First-principles data

When NbW3S7Se (P3m1, no. 156) is calculated with optB88-vdW, the density of states within about 0.4 eV of the Fermi energy is 0.204 states/eV per atom.

When Hf2TaNbC4 (hafnium tantalum niobium carbide) (C2/m, no. 12) ([010], [100] shear strain component = +2.25%) is calculated with r2SCAN, the density of states within about 0.4 eV of the Fermi energy is 0.277 states/eV per atom, the strain energy is 4.114 meV/atom and the τ is 5.013 GPa.

We ran PBE on Nb2ZrTiO8 (Pmm2) (remark: doubtful) and found that its density of states within about 0.4 eV of the Fermi energy is 0.556 states/eV per atom and its spin polarisation in the vicinity of the Fermi level is 21.71 %.

We ran PBEsol on CoNi4Si10 (R-3m) (-0.75% uniaxial strain along [0001]) and found that its density of states within about 0.4 eV of the Fermi energy is 0.229 states/eV per atom, its strain energy is 0.595 meV/atom and its uniaxial stress (tension positive) is -1.990 GPa.

We ran PBEsol+D3(BJ) on In3Na5O4 (indium sodium oxide) (P2, no. 3) and found that its density of states within about 0.4 eV of the Fermi energy is 0.129 states/eV per atom.

We ran r²SCAN+D3(BJ) on WZrS2Se2 (Pm, no. 6) and found that its density of states within about 0.4 eV of the Fermi energy is 0.468 states/eV per atom.

We ran optB86b-vdW on CaPdCoSb2 (calcium palladium cobalt antimonide) (I-4m2, no. 119) (same cell size and shape as CaPdCoAs2) and found that its density of states within about 0.4 eV of the Fermi energy is 0.666 states/eV per atom and its maximum spin magnetic moment on a single atom is 0.617 μ_B.

When PbGe15 (lead germanide) (P3m1, no. 156) is calculated with GFN1-xTB (tight binding), the density of states within about 0.4 eV of the Fermi energy is 0.113 states/eV per atom.

We ran PBE on RuCoNi2Si8 (ruthenium cobalt nickel silicide) (P2/m, no. 10) (under biaxial strain of -2% in the (001) plane) and found that its density of states within about 0.4 eV of the Fermi energy is 0.253 states/eV per atom.

When Mo3ReS8 (molybdenum rhenium sulfide) (Imm2, no. 44) ([001], [010] shear strain component = +5.4%) is calculated with GFN1-xTB (tight binding), the density of states within about 0.4 eV of the Fermi energy is 0.239 states/eV per atom.

When TiCrN2 (titanium chromium nitride) (P-3m1, no. 164) is calculated with PBE, the density of states within about 0.4 eV of the Fermi energy is 0.529 states/eV per atom, the spin polarisation in the vicinity of the Fermi level is 30.00 % and the maximum spin magnetic moment on a single atom is 2.431 μ_B.

We ran LDA (VWN) on intermetallic CaMn2Pb2 (I4/mmm, no. 139) (↑↓↑↓ spin stacking of (001) planes) and found that its density of states within about 0.4 eV of the Fermi energy is 0.816 states/eV per atom and its maximum spin magnetic moment on a single atom is 3.568 μ_B.

When rutile VO2 (P42/mnm, no. 136) is calculated with PBE, the density of states within about 0.4 eV of the Fermi energy is 0.542 states/eV per atom and the spin polarisation in the vicinity of the Fermi level is 84.99 %.

When ZrTi4Nb3N8 (zirconium titanium niobium nitride) (R3m, no. 160) is calculated with r2SCAN, the density of states within about 0.4 eV of the Fermi energy is 0.402 states/eV per atom.

When TiTa2Nb3N6 (titanium tantalum niobium nitride) (P3m1, no. 156) (under biaxial strain of +1.6% in the (0001) plane, other dimensions fixed) is calculated with PBEsol, the density of states within about 0.4 eV of the Fermi energy is 0.317 states/eV per atom, the strain energy is 12.95 meV/atom and the half-trace of the in-plane stress tensor (compression negative) is 12.13 GPa.

We ran r²SCAN+rVV10 on ReMoSe4 (Pmma) (at 2 GPa) and found that its density of states within about 0.4 eV of the Fermi energy is 0.379 states/eV per atom.